Relaxed structures from a DFT study of Al(CH3)2Cl adsorbed on Al/Rh-terminated RhAl(110) precovered with 15.8 Rh per nm²

They can include metastable forms and reference structures, such as a clean host or a free molecule. Learned potentials proposed many of the starting structures, and made any amorphous part.

A slab (Al33C2ClH6Rh48), relaxed in rev-vdW-DF2 with the first 32 atoms held:
90
Lattice="10.3569 0 0 -3.4523 9.7646 0 0 0 25" pbc="T T F"
Rh 0.863 1.221 6
Al 3.452 1.221 6
Rh 6.042 1.221 6
Al 8.631 1.221 6
Al 0 3.662 6
Rh 2.589 3.662 6
Al 5.178 3.662 6
Rh 7.768 3.662 6
Rh -0.863 6.103 6
Al 1.726 6.103 6
Rh 4.315 6.103 6
Al 6.905 6.103 6
Al -1.726 8.544 6
Rh 0.863 8.544 6
Al 3.452 8.544 6
Rh 6.042 8.544 6
Al 0 0 8.114
Rh 2.589 0 8.114
Al 5.178 0 8.114
Rh 7.768 0 8.114
Rh -0.863 2.441 8.114
Al 1.726 2.441 8.114
Rh 4.315 2.441 8.114
Al 6.905 2.441 8.114
Al -1.726 4.882 8.114
Rh 0.863 4.882 8.114
Al 3.452 4.882 8.114
Rh 6.042 4.882 8.114
Rh -2.589 7.324 8.114
Al 0 7.324 8.114
Rh 2.589 7.324 8.114
Al 5.179 7.324 8.114
Rh 0.864 1.218 10.21
Al 3.459 1.208 10.213
Rh 6.044 1.212 10.204
Al 8.643 1.225 10.215
Al 5.161 3.643 10.183
Al -0.013 3.662 10.228
Rh 2.562 3.66 10.181
Rh 7.751 3.661 10.187
Rh -0.854 6.104 10.209
Rh 4.314 6.113 10.185
Al 6.92 6.125 10.25
Al -1.705 8.531 10.242
Rh 0.889 8.535 10.238
Rh 6.063 8.54 10.244
Al 1.737 6.12 10.271
Al 3.475 8.534 10.255
Rh 7.8 0.061 12.247
Rh 4.274 2.446 12.227
Rh 5.927 4.884 12.197
Rh 2.607 0.004 12.252
Rh 9.466 2.472 12.287
Al 8.519 4.838 12.348
Rh 0.797 4.884 12.288
Al 3.342 4.857 12.297
Rh -2.48 7.318 12.335
Rh 2.685 7.341 12.35
Al 0.041 0.001 12.448
Al 1.669 2.431 12.408
Al 6.857 2.457 12.42
Al 5.229 0.005 12.471
Al 5.311 7.345 12.533
Al 0.161 7.351 12.544
Rh 2.91 3.43 14.316
Rh 4.274 5.811 14.318
Rh -0.913 5.89 14.317
Rh 1.421 0.966 14.433
Rh 8.073 3.423 14.41
Rh 5.501 3.456 14.438
Rh 4.011 0.986 14.469
Rh 6.604 0.997 14.453
Rh 9.199 0.955 14.481
Rh 6.86 5.759 14.471
Rh 0.279 3.421 14.582
Rh 6.98 8.376 14.586
Rh -0.768 8.483 14.564
Rh 4.443 8.477 14.588
Rh 1.666 5.714 14.741
Rh 1.798 8.38 14.669
H 0.492 3.577 16.403
C 1.131 4.56 16.394
Al 3.215 7.08 16.385
H 2.041 4.237 16.926
H 0.522 5.228 17.025
Cl 1.635 8.602 17.128
H 4.735 5.478 17.718
C 4.082 6.324 17.978
H 4.696 7.099 18.463
H 3.324 5.984 18.701

A slab (Al33C2ClH6Rh48), relaxed in rev-vdW-DF2 with the first 32 atoms held:
90
Lattice="10.3569 0 0 -3.4523 9.7646 0 0 0 25" pbc="T T F"
Rh 0.863 1.221 6
Al 3.452 1.221 6
Rh 6.042 1.221 6
Al 8.631 1.221 6
Al 0 3.662 6
Rh 2.589 3.662 6
Al 5.178 3.662 6
Rh 7.768 3.662 6
Rh -0.863 6.103 6
Al 1.726 6.103 6
Rh 4.315 6.103 6
Al 6.905 6.103 6
Al -1.726 8.544 6
Rh 0.863 8.544 6
Al 3.452 8.544 6
Rh 6.042 8.544 6
Al 0 0 8.114
Rh 2.589 0 8.114
Al 5.178 0 8.114
Rh 7.768 0 8.114
Rh -0.863 2.441 8.114
Al 1.726 2.441 8.114
Rh 4.315 2.441 8.114
Al 6.905 2.441 8.114
Al -1.726 4.882 8.114
Rh 0.863 4.882 8.114
Al 3.452 4.882 8.114
Rh 6.042 4.882 8.114
Rh -2.589 7.324 8.114
Al 0 7.324 8.114
Rh 2.589 7.324 8.114
Al 5.179 7.324 8.114
Rh 0.872 1.213 10.209
Al 3.462 1.218 10.224
Rh 6.041 1.216 10.205
Al 8.636 1.209 10.208
Al -0.01 3.651 10.188
Rh 2.572 3.667 10.188
Al 5.175 3.663 10.231
Rh 7.742 3.66 10.171
Rh -0.863 6.113 10.181
Rh 4.328 6.098 10.218
Rh 0.881 8.542 10.243
Al 3.469 8.53 10.246
Rh 6.067 8.537 10.238
Al 1.742 6.127 10.255
Al 6.908 6.109 10.274
Al -1.706 8.534 10.255
Rh 7.766 0.025 12.249
Rh 9.44 2.463 12.214
Rh 0.764 4.895 12.225
Rh 2.607 0.028 12.28
Rh 4.273 2.45 12.256
Al 3.354 4.822 12.339
Rh 6.009 4.864 12.344
Al 8.547 4.861 12.263
Rh 2.707 7.312 12.343
Al 0.035 0.016 12.446
Al 6.839 2.413 12.405
Al 1.664 2.453 12.414
Rh -2.487 7.311 12.35
Al 5.341 7.348 12.472
Al 0.151 7.359 12.515
Al 1.778 9.757 12.463
Rh 8.023 3.524 14.277
Rh -0.92 5.87 14.272
Rh 4.263 5.895 14.311
Rh 2.873 3.457 14.413
Rh 1.449 1.016 14.46
Rh 4.04 0.962 14.456
Rh 6.656 0.962 14.497
Rh 9.243 1.036 14.459
Rh 0.287 3.429 14.45
Rh 1.652 5.764 14.526
Rh 4.48 8.467 14.523
Rh 1.842 8.363 14.611
Rh -0.73 8.481 14.569
Rh 7.027 8.464 14.586
Rh 5.451 3.318 14.72
Rh 6.856 5.869 14.755
H 6.484 1.218 16.377
C 6.012 2.267 16.45
Al 4.556 4.783 16.475
H 6.775 2.847 16.995
H 5.141 2.069 17.095
Cl 6.492 5.919 17.091
H 2.669 3.777 17.889
C 3.509 4.457 18.096
H 3.095 5.406 18.472
H 4.138 4.019 18.886

A slab (Al33C2ClH6Rh48), relaxed in rev-vdW-DF2 with the first 32 atoms held:
90
Lattice="10.3569 0 0 -3.4523 9.7646 0 0 0 25" pbc="T T F"
Rh 0.863 1.221 6
Al 3.452 1.221 6
Rh 6.042 1.221 6
Al 8.631 1.221 6
Al 0 3.662 6
Rh 2.589 3.662 6
Al 5.178 3.662 6
Rh 7.768 3.662 6
Rh -0.863 6.103 6
Al 1.726 6.103 6
Rh 4.315 6.103 6
Al 6.905 6.103 6
Al -1.726 8.544 6
Rh 0.863 8.544 6
Al 3.452 8.544 6
Rh 6.042 8.544 6
Al 0 0 8.114
Rh 2.589 0 8.114
Al 5.178 0 8.114
Rh 7.768 0 8.114
Rh -0.863 2.441 8.114
Al 1.726 2.441 8.114
Rh 4.315 2.441 8.114
Al 6.905 2.441 8.114
Al -1.726 4.882 8.114
Rh 0.863 4.882 8.114
Al 3.452 4.882 8.114
Rh 6.042 4.882 8.114
Rh -2.589 7.324 8.114
Al 0 7.324 8.114
Rh 2.589 7.324 8.114
Al 5.179 7.324 8.114
Rh 0.871 1.214 10.209
Al 3.462 1.219 10.225
Rh 6.054 1.212 10.211
Al 8.64 1.199 10.224
Al -0.012 3.649 10.192
Rh 2.57 3.667 10.188
Al 5.169 3.66 10.206
Rh 7.741 3.659 10.184
Rh -0.863 6.107 10.181
Al 1.741 6.124 10.249
Rh 4.327 6.104 10.2
Rh 0.883 8.544 10.234
Rh 6.067 8.531 10.245
Al 6.906 6.111 10.272
Al -1.707 8.532 10.251
Al 3.482 8.536 10.252
Rh 4.285 2.472 12.234
Rh 9.453 2.454 12.229
Rh 0.759 4.897 12.227
Rh 2.607 0.017 12.265
Al 8.519 4.849 12.298
Al 3.341 4.85 12.349
Rh 5.948 4.873 12.294
Rh -2.482 7.3 12.333
Rh 2.71 7.311 12.311
Rh 4.359 9.746 12.305
Al 5.233 0.017 12.434
Al 6.871 2.43 12.396
Al 1.688 2.454 12.415
Al 0.056 0.008 12.451
Al 0.157 7.36 12.491
Al 5.338 7.365 12.591
Rh 8.103 3.464 14.33
Rh -0.847 5.857 14.271
Rh 4.33 5.864 14.347
Rh 2.934 3.44 14.388
Rh 1.49 1.007 14.464
Rh 4.087 1.007 14.468
Rh 6.65 0.995 14.457
Rh 9.275 1.026 14.479
Rh 0.343 3.409 14.457
Rh 1.709 5.768 14.508
Rh 1.857 8.415 14.541
Rh -0.69 8.49 14.541
Rh 5.525 3.356 14.556
Rh 7.064 8.45 14.586
Rh 6.95 5.795 14.741
Rh 4.501 8.523 14.71
Al 5.472 4.948 16.492
Cl 4.065 6.988 16.635
H -1.725 5.983 16.741
C 7.544 6.177 16.744
H 7.371 7.242 16.971
H 7.185 5.598 17.625
H 4.08 3.706 18.216
C 5.095 4.131 18.23
H 5.799 3.309 18.432
H 5.153 4.858 19.055

A slab (Al33C2ClH6Rh48), relaxed in rev-vdW-DF2 with the first 32 atoms held:
90
Lattice="10.3569 0 0 -3.4523 9.7646 0 0 0 25" pbc="T T F"
Rh 0.863 1.221 6
Al 3.452 1.221 6
Rh 6.042 1.221 6
Al 8.631 1.221 6
Al 0 3.662 6
Rh 2.589 3.662 6
Al 5.178 3.662 6
Rh 7.768 3.662 6
Rh -0.863 6.103 6
Al 1.726 6.103 6
Rh 4.315 6.103 6
Al 6.905 6.103 6
Al -1.726 8.544 6
Rh 0.863 8.544 6
Al 3.452 8.544 6
Rh 6.042 8.544 6
Al 0 0 8.114
Rh 2.589 0 8.114
Al 5.178 0 8.114
Rh 7.768 0 8.114
Rh -0.863 2.441 8.114
Al 1.726 2.441 8.114
Rh 4.315 2.441 8.114
Al 6.905 2.441 8.114
Al -1.726 4.882 8.114
Rh 0.863 4.882 8.114
Al 3.452 4.882 8.114
Rh 6.042 4.882 8.114
Rh -2.589 7.324 8.114
Al 0 7.324 8.114
Rh 2.589 7.324 8.114
Al 5.179 7.324 8.114
Rh 0.88 1.218 10.21
Al 3.464 1.206 10.235
Rh 6.046 1.215 10.213
Al 8.642 1.216 10.214
Al -0.019 3.649 10.185
Rh 2.57 3.662 10.193
Al 5.164 3.653 10.2
Rh 7.742 3.66 10.189
Rh -0.867 6.11 10.182
Rh 4.321 6.109 10.196
Rh 0.887 8.535 10.247
Al 3.474 8.534 10.234
Rh 6.071 8.534 10.232
Al 1.738 6.124 10.255
Al 6.919 6.112 10.265
Al -1.698 8.528 10.265
Rh 7.8 0.003 12.242
Rh 9.456 2.465 12.237
Rh 0.728 4.896 12.203
Rh 4.277 2.477 12.255
Rh 5.942 4.86 12.258
Rh 2.723 7.332 12.339
Rh -0.822 9.739 12.319
Al 0.074 0.032 12.383
Al 1.698 2.449 12.428
Al 6.882 2.429 12.424
Al 8.494 4.833 12.355
Al 3.316 4.853 12.352
Rh -2.484 7.291 12.35
Al 5.237 0.004 12.453
Al 5.335 7.319 12.479
Al 0.156 7.374 12.584
Rh -0.831 5.834 14.3
Rh 4.371 5.827 14.325
Rh 6.665 0.933 14.449
Rh 9.254 0.923 14.431
Rh 0.416 3.446 14.442
Rh 2.981 3.424 14.407
Rh 8.178 3.377 14.413
Rh 1.461 0.988 14.471
Rh 4.095 0.974 14.478
Rh 5.548 3.338 14.455
Rh 1.771 5.742 14.456
Rh 4.481 8.425 14.523
Rh 1.875 8.367 14.606
Rh 7.02 8.436 14.583
Rh 6.932 5.67 14.746
Rh -0.69 8.498 14.713
H 7.796 3.736 16.438
C 7.314 4.741 16.61
Al 7.497 7.154 16.607
Cl -0.62 7.45 16.938
H 6.356 4.541 17.113
H 8.018 5.16 17.365
H 5.482 7.329 18.178
C 6.545 7.601 18.261
H 6.608 8.683 18.449
H 6.978 7.077 19.128

A slab (Al33C2ClH6Rh48), relaxed in rev-vdW-DF2 with the first 32 atoms held:
90
Lattice="10.3569 0 0 -3.4523 9.7646 0 0 0 25" pbc="T T F"
Rh 0.863 1.221 6
Al 3.452 1.221 6
Rh 6.042 1.221 6
Al 8.631 1.221 6
Al 0 3.662 6
Rh 2.589 3.662 6
Al 5.178 3.662 6
Rh 7.768 3.662 6
Rh -0.863 6.103 6
Al 1.726 6.103 6
Rh 4.315 6.103 6
Al 6.905 6.103 6
Al -1.726 8.544 6
Rh 0.863 8.544 6
Al 3.452 8.544 6
Rh 6.042 8.544 6
Al 0 0 8.114
Rh 2.589 0 8.114
Al 5.178 0 8.114
Rh 7.768 0 8.114
Rh -0.863 2.441 8.114
Al 1.726 2.441 8.114
Rh 4.315 2.441 8.114
Al 6.905 2.441 8.114
Al -1.726 4.882 8.114
Rh 0.863 4.882 8.114
Al 3.452 4.882 8.114
Rh 6.042 4.882 8.114
Rh -2.589 7.324 8.114
Al 0 7.324 8.114
Rh 2.589 7.324 8.114
Al 5.179 7.324 8.114
Rh 0.874 1.208 10.204
Al 3.466 1.205 10.216
Rh 6.051 1.216 10.202
Al 8.643 1.218 10.21
Al -0.014 3.659 10.205
Rh 2.563 3.664 10.186
Al 5.166 3.652 10.189
Rh 7.747 3.673 10.196
Rh -0.858 6.104 10.21
Rh 4.314 6.108 10.181
Rh 0.89 8.528 10.241
Al 3.474 8.531 10.245
Rh 6.065 8.538 10.237
Al 1.727 6.11 10.267
Al 6.92 6.124 10.266
Al -1.699 8.526 10.258
Rh 7.79 0.026 12.246
Rh 4.286 2.464 12.232
Rh 9.457 2.453 12.224
Rh 5.909 4.905 12.239
Rh 2.641 0.006 12.267
Rh 0.763 4.878 12.286
Al 3.329 4.855 12.328
Rh -2.471 7.319 12.348
Rh 2.697 7.305 12.32
Al 5.244 0.009 12.432
Al 1.7 2.437 12.364
Al 6.864 2.462 12.401
Al 8.497 4.842 12.384
Al -3.379 9.76 12.437
Al 5.339 7.35 12.514
Al 0.16 7.36 12.598
Rh 2.92 3.414 14.332
Rh 4.348 5.831 14.325
Rh 1.479 1.004 14.426
Rh 6.66 1.008 14.439
Rh 9.26 0.961 14.438
Rh 8.109 3.393 14.4
Rh -0.832 5.842 14.385
Rh 4.084 0.983 14.458
Rh 0.338 3.324 14.523
Rh 5.523 3.403 14.454
Rh 4.458 8.499 14.515
Rh 6.894 5.715 14.578
Rh 1.87 8.444 14.58
Rh 1.78 5.796 14.691
Rh 6.994 8.429 14.664
Rh -0.69 8.513 14.678
H 4.13 6.244 16.236
Cl -2.06 6.961 16.188
Al 0.366 4.794 16.398
C 3.016 6.028 16.387
H 2.681 6.923 16.937
H 3.016 5.147 17.049
C 0.128 4.846 18.337
H -0.887 4.519 18.607
H 0.278 5.867 18.72
H 0.846 4.178 18.835

A slab (Al32Rh48), relaxed in rev-vdW-DF2 with the first 32 atoms held:
80
Lattice="10.3569 0 0 -3.4523 9.7646 0 0 0 25" pbc="T T F"
Rh 0.863 1.221 6
Al 3.452 1.221 6
Rh 6.042 1.221 6
Al 8.631 1.221 6
Al 0 3.662 6
Rh 2.589 3.662 6
Al 5.178 3.662 6
Rh 7.768 3.662 6
Rh -0.863 6.103 6
Al 1.726 6.103 6
Rh 4.315 6.103 6
Al 6.905 6.103 6
Al -1.726 8.544 6
Rh 0.863 8.544 6
Al 3.452 8.544 6
Rh 6.042 8.544 6
Al 0 0 8.114
Rh 2.589 0 8.114
Al 5.178 0 8.114
Rh 7.768 0 8.114
Rh -0.863 2.441 8.114
Al 1.726 2.441 8.114
Rh 4.315 2.441 8.114
Al 6.905 2.441 8.114
Al -1.726 4.882 8.114
Rh 0.863 4.882 8.114
Al 3.452 4.882 8.114
Rh 6.042 4.882 8.114
Rh -2.589 7.324 8.114
Al 0 7.324 8.114
Rh 2.589 7.324 8.114
Al 5.179 7.324 8.114
Rh 0.874 1.215 10.217
Al 3.466 1.215 10.225
Rh 6.053 1.215 10.217
Al 8.645 1.215 10.225
Al -0.021 3.644 10.191
Al 5.158 3.644 10.191
Rh 2.564 3.663 10.195
Rh 7.742 3.663 10.195
Rh -0.868 6.108 10.187
Rh 4.311 6.108 10.187
Al -1.696 8.538 10.242
Rh 0.893 8.538 10.239
Al 3.483 8.538 10.242
Rh 6.072 8.538 10.239
Al 1.736 6.119 10.259
Al 6.914 6.119 10.259
Rh 0.725 4.875 12.221
Rh 5.903 4.875 12.222
Rh 2.629 0.01 12.269
Rh 7.807 0.01 12.269
Rh 4.282 2.458 12.254
Rh 9.46 2.459 12.254
Rh -2.456 7.33 12.336
Rh 2.723 7.33 12.336
Al 1.701 2.443 12.44
Al 6.88 2.443 12.44
Al 3.306 4.838 12.359
Al 8.485 4.838 12.359
Al 0.071 0.003 12.457
Al 5.249 0.003 12.457
Al 0.167 7.341 12.496
Al 5.345 7.342 12.497
Rh -0.808 5.832 14.309
Rh 4.371 5.832 14.309
Rh 3.001 3.407 14.428
Rh 8.18 3.407 14.427
Rh 1.517 0.967 14.481
Rh 4.122 0.963 14.476
Rh 6.695 0.966 14.481
Rh 9.301 0.963 14.476
Rh 0.417 3.421 14.463
Rh 5.595 3.42 14.464
Rh 1.777 5.742 14.468
Rh 6.955 5.742 14.468
Rh 1.902 8.374 14.607
Rh 7.08 8.374 14.607
Rh -0.657 8.452 14.558
Rh 4.521 8.452 14.558
